Calculated properties

When AgIrS₂ (R3̄m) is calculated with r2SCAN meta-GGA, the elastic constant (C11) is 164 GPa, the elastic constant (C12) is 63.3 GPa, the elastic constant (C13) is 74.2 GPa, the elastic constant (C33) is 251 GPa, the elastic constant (C44) is 9.9 GPa and the elastic constant (C14) is -1.3 GPa.

When Bi₆ZnO₇(PO₄)₂ (C2) is calculated with r2SCAN shifted to the HSE06 gap + spin-orbit coupling, the onset of direct absorption at 1 per μm is 3.92 eV, the calculated onset above band gap is 0.26 eV, the onset of direct absorption at 10 per μm is 4.45 eV, the direct absorption at 589 nm is 0.00 per μm and the efficiency of an ideal solar cell 0.5 μm thick by direct absorption is 0.3 %.

When BaMn₂O(PO₄)₂ (C2) is calculated with r2SCAN+U shifted to the HSE06 gap, the refractive index at 589 nm (along b) is 1.76, the refractive index at 589 nm (at 27° from c) is 1.85 and the refractive index at 589 nm (at 32° from a) is 1.90.

We ran r2SCAN meta-GGA on PuNbO₆ (R3̄) and found that its electron effective mass is 1.30 m_e.

We ran r2SCAN meta-GGA on Co₃NiPt₁₂ (P4/mmm) and found that its formation energy is -0.12 eV/atom.

We ran r2SCAN meta-GGA on La₄CoPd (C2/c) and found that its states at the Fermi level is 0.88 per eV per atom.

When Ca₂MgPd₄P₃ (P4̄m2) is calculated with r2SCAN meta-GGA, the formation energy is -0.87 eV/atom.

When Ag₂In₃Ga₉ (Immm) is calculated with r2SCAN meta-GGA, the mean Bader basin volume (Ag) is 19.7 Å³, the mean Bader basin volume (In) is 23.1 Å³ and the mean Bader basin volume (Ga) is 18.7 Å³.